Computed values

* CdGa2Bi2Se [P63mc], start: HSE06: G0W0 from HSE06 with spin-orbit coupling energy margin of the class assignment at the G0W0 level 0.05 eV
* NiAu4S3 [Pm]: r2SCAN+rVV10 (remark: the magnetic order is undecided) total magnetic moment per atom 0.0 Bohr magnetons per atom
* Zr2Ge3 [C2221]: r2SCAN D_calc 7.12 g/cm3, energy relative to the most stable decomposition products 54 meV atom⁻¹, cohesive energy 5.28 eV atom⁻¹, electronic density of states at the Fermi level N(EF) 0.13 per eV per atom
* O4V3 [I4_1/amd, No. 141]: r2SCAN largest altermagnetic splitting between spin-up and spin-down bands 0.16 eV, avg. altermagnetic splitting ΔE_avg 0.031 eV
* AlInN4Zn3 [Pc, No. 7]: r2SCAN computed energy band gap 0.0 eV
* Ba4O9Sb2 [P2_1/c, No. 14]: r2SCAN D_calc 6.29 g/cm3, energy relative to the most stable decomposition products 21 meV atom⁻¹, cohesive energy 5.05 eV atom⁻¹
* ScHgAl [P63/mmc]: r2SCAN (remark: the magnetic order is undecided) total magnetic moment per atom 0.0 Bohr magnetons per atom
* Mg3MoN4 [P2/c]: r2SCAN high-frequency dielectric constant ε∞ (r2SCAN) 8.42
* Cu3O4Pd [Pmmm, No. 47]: r2SCAN+U incompressibility 168 GPa
* Al3Pt2Si [R3m, No. 160]: r2SCAN computed energy band gap 0.0 eV
* BC3K2N3 [Fdd2, No. 43]: r2SCAN total magnetic moment per atom 0.0 Bohr magnetons per atom
* AgBeLiS4Si [I-4, No. 82]: r2SCANh computed energy band gap 3.5 eV
* B2Be3Si [I-42d, No. 122]: AFQMC on cohesion (with the RPA's size correction) cohesive energy from auxiliary-field quantum Monte Carlo 4.57 eV atom⁻¹, fraction of the cohesive energy due to electron correlation 30 %
* K2CdSn [Cmcm]: r2SCAN formation energy from the elements -0.3 eV atom⁻¹
* B2Ba2F14Si [P1, No. 1], gap: HSE06, wavelength: 258, thickness: 500: r2SCAN with independent particles and HSE06's gap polarization anisotropy of the absorption onset 0.23 eV, absorption coefficient at 258 nm 0.00 per μm, maximum theoretical power conversion efficiency (PCE) of a solar absorber layer 500 nm thick 0.0 %, high-frequency dielectric constant ε∞ in the independent-particle approximation 2.06, Abbe number 130.0
* AlBiGe [Pmm2, No. 25]: r2SCAN+rVV10 D_calc 7.32 g/cm3, energy relative to the most stable decomposition products 79 meV atom⁻¹, cohesive energy 3.37 eV atom⁻¹, electronic density of states at the Fermi level N(EF) 0.32 per eV per atom
* Fe2Li2NiO5 [C2/m, No. 12]: r2SCAN+U computed energy band gap 2.0 eV
* K2Na6RbSb3(0001) slab [P-3m1, No. 164]: r2SCAN (remark: may be polar) E_surf 0.4 J m-2
* NiScRhO5 [P21/c]: HSE06 computed minimum direct band gap 0.83 eV, D_calc 6.03 g/cm3
* FeMg2O6Os(01-15) slab [R3, No. 146]: r2SCAN+U (remark: may be polar) E_surf 1.5 J m-2
* O7Ta2Ti [P2_1/c, No. 14], no spin: r2SCAN+rVV10 D_calc 7.63 g/cm3, cohesive energy 7.35 eV atom⁻¹
* ClO6RuY [P2/m, No. 10]: r2SCAN+rVV10 atomic volume 17 Å³/atom
* Fe4H2K2Mn7O22 [P1, No. 1]: r2SCAN+U shear modulus 76 GPa
* GaLuO [C2/c, No. 15]: r2SCAN D_calc 9.04 g/cm3, energy relative to the most stable decomposition products 72 meV atom⁻¹, cohesive energy 5.63 eV atom⁻¹, electronic density of states at the Fermi level N(EF) 0.12 per eV per atom